At the PBEsol on rescaled r2SCAN geometries level, a free-standing 0.7 nm thick (001) film of Ni2Si (space group #62) (12 atomic layers, Ni termination top and bottom, bulk-truncated d12(Ni–Si) = 0.64 Å) shows a density of states at the Fermi level of 0.480 states/(eV atom).
At the CCSD(T)//ωB97X-D3(BJ) level, H atom elimination from SiH2ClBr upon gas-phase electron capture to leave the SiHClBr⁻ anion (remark: not checked against measurements) shows a thermochemical threshold energy at 0 K of 1.40 eV.
At the PBE0-D3(BJ)//ωB97X-D3(BJ) level, the gas-phase dissociative electron attachment e⁻ + GaMe(OMe)2 → Ga(OMe)2 + CH3⁻ (remark: not checked against measurements) shows a thermochemical threshold energy at 0 K of 3.20 eV.
At the r2SCAN on r2SCAN+rVV10 geometries level, a slab model of the orthorhombic Pca21 HfO2 (111) surface (free-standing, 3 cation layers) (uncapped clean surfaces, c-axis polar) (remark: not checked against measurements; includes the effect of the field from its faces' net charge) shows an excess energy per surface area (mean of both faces, relative to the crystal) of 1.427 J/m² and an energy relative to the bulk monoclinic (P21/c) phase of 728.6 meV per cation.
At the ωB97M-V//ωB97X-D3(BJ) level, the gas-phase dissociative electron attachment e⁻ + HfCp2F2 → HfCp2F⁻ + F (remark: not checked against measurements) shows a thermochemical threshold energy at 0 K of 6.16 eV.
At the r²SCAN level, a Zn atom (bonded to 4 O; 3.49 Å from the defect) at interstitial H (charge -1; as a hydroxyl; nearest metals Zn at 2.5 Å, Zn at 2.6 Å, In at 2.7 Å, In at 2.9 Å and Zn at 2.9 Å) in amorphous In-Ga-Zn oxide (In:Ga:Zn = 2:1:3) (remark: such values missed their lab check; a learned potential made the glass; it may ionize in a larger cell; metals trap two of the electrons, and in HSE06 such forms are almost never as stable as charge +1) shows a quadrupole coupling C_Q of ⁶⁷Zn of 22.6 MHz and a field-gradient asymmetry η of 0.51.
At the PBE0-D3(BJ)//ωB97X-D3(BJ) level, the gas-phase dissociative electron attachment e⁻ + Mo(O)Et → MoO + C2H5⁻ (remark: not checked against measurements) shows a thermochemical threshold energy at 0 K of 3.02 eV.
According to r2SCAN+rVV10, the band of the rock of SiH3 bonded to O (mixed with the bend of OH bonded to two Al; the higher in wavenumber of 2 such; one mode per cell) at the reacting site after the step O-H* + SiH3(NSi2H6) → O-SiH3* + disilazane on hydroxylated α-Al2O3(0001) (15.3 bridging OH/nm²) (simulation cell of 1.4 nm²) (remark: such values missed their lab check in r2SCAN+rVV10; the product may have lower forms) has a harmonic wavenumber of 798 cm-1 and a harmonic wavenumber with D in place of H of 642 cm-1.
At the vdW-DF2 level, BrF3 on an otherwise clean Cu(111) surface (coverage 1.14 per nm², reacted: split into Br (on Cu) and 3 × F (on Cu), 3 Br-F bonds opened) shows a shortest bond from adsorbate Br to surface Cu of 2.58 Å.
According to ωB97M-V without VV10//ωB97X-D3(BJ), gaseous GeMe3(iPr) (name: isopropyltrimethylgermane) (remark: not checked against measurements) has a mean static electronic polarizability of 15.9 Å³.
According to DD-PBE0 on r2SCAN geometries, an extra Co atom in hydrogenated amorphous silicon nitride (SiN:H) with 20% H (mean over cells' lowest sites) (remark: not checked against measurements; the glass is a bond-switching model; the guest binds to a flaw of the glass in some cells; this method may prefer other sites; charge or spin leaves the guest in some cells; an electronic state is unsure) has a transition level above valence band (+3/+2) of 0.36 eV.
At the ωB97M-V//r2SCAN+rVV10 level, the etch reaction GaF3(s) + 3 Hhfac(g) → Ga(hfac)3(g) + 3 HF(g) of GaF3 bulk (space group R-3c) (remark: only r2SCAN+rVV10 has a lab check's verdict) shows an overall reaction energy per atom removed of 1.15 eV.